First-principles data

compound & symmetry & functional & magnetic moment [μB per atom] \\
\hline
NpCuPO & P4/nmm & PBE & 0.8 \\
Bi3O3(OH)S & P21/m & r2SCAN+rVV10 & 0.0 \\